Calculated properties

compound  symmetry  experimental value  theory  incompressibility [GPa]
triclinic O<sub>5</sub>V<sub>2</sub>  P1, triclinic  O5V2 (Pmmn): bulk modulus = 50 GPa  r2SCAN+rVV10  44
tetragonal Ag<sub>3</sub>RhSc<sub>4</sub>  P4/mmm, tetragonal  -  DFT-r2SCAN  100
monoclinic GePt  C2/m, monoclinic  -  DFT-r2SCAN  149
triclinic C<sub>6</sub>H<sub>22</sub>N<sub>4</sub>O<sub>16</sub>P<sub>4</sub>Zn<sub>4</sub>  P-1, triclinic  -  r2SCAN+rVV10  47
AgZn3  P-6m2  -  DFT-r2SCAN  98
erlichmanite (OsS<sub>2</sub>)  -  -  DFT-r2SCAN  208
Cd2Sn2Sb3P  C2  -  r2SCAN+rVV10  49
cubic PmPo  Fm-3m, cubic  -  r2SCAN+rVV10  59
In3Se  R-3m  -  r2SCAN+rVV10  43
Hf2Pd2Au  Cmcm  -  DFT-r2SCAN  163
orthorhombic Co<sub>2</sub>YZnZr  Imm2, orthorhombic  -  DFT-r2SCAN  111
tetragonal Cu<sub>2</sub>Pt<sub>5</sub>Zr  I4/mmm, tetragonal  -  DFT-r2SCAN  224
La3Ir4Ga2  C2/m  -  DFT-r2SCAN  114
hexagonal Bi<sub>2</sub>IrMg<sub>6</sub>  P-62m, hexagonal  -  DFT-r2SCAN  49
trigonal Ge<sub>7</sub>Zr<sub>10</sub>  P-31m, trigonal  -  DFT-r2SCAN  130
tetragonal CrGa<sub>3</sub>Ti<sub>4</sub>  I4/mmm, tetragonal  -  DFT-r2SCAN  142
Nb2Rh5Al  Pbam  -  DFT-r2SCAN  247
Sr2Ge2S5  P21/c  -  DFT-r2SCAN  37
Sr6IrZn  C2/m  -  r2SCAN+rVV10  16
cubic MnMoTa<sub>2</sub>  Fm-3m, cubic  -  DFT-r2SCAN  223
AgRuF6  R-3  -  DFT-r2SCAN  16
C₁₃H₁₂AgN₃S₂  P1̄, No. 2  -  r2SCAN+rVV10  14
tetragonal IrMgNiSn  I-4m2, tetragonal  -  DFT-r2SCAN  159
La2NiSb4  P-4m2  -  r2SCAN+rVV10  71
skutterudite CeOs<sub>4</sub>P<sub>12</sub>  -  bulk modulus = 150 GPa (filled skutterudite, LaFe4P12 type, x-ray diffraction)  DFT-r2SCAN  188
trigonal MnO<sub>6</sub>TeZn  P-31c, trigonal  -  r2SCAN+U  151
tetragonal NiY<sub>5</sub>Zn<sub>4</sub>  P4/mmm, tetragonal  -  DFT-r2SCAN  69
tetragonal Ge<sub>3</sub>La<sub>2</sub>Pd<sub>4</sub>Sb  P-4m2, tetragonal  -  DFT-r2SCAN  110
hexagonal Ge<sub>4</sub>LaPd<sub>6</sub>  P-6m2, hexagonal  -  DFT-r2SCAN  146
SrSO4  Cmcm  SrSO4 (celestite, Pnma): bulk modulus = 82.5 GPa (isotropic polycrystal average)  DFT-r2SCAN  58
rhombohedral AlMg<sub>2</sub>Zn<sub>3</sub>  R-3m, rhombohedral  -  DFT-r2SCAN  72
orthorhombic C<sub>8</sub>H<sub>5</sub>KO<sub>4</sub>  Pca2<sub>1</sub>, orthorhombic  -  r2SCAN+rVV10  16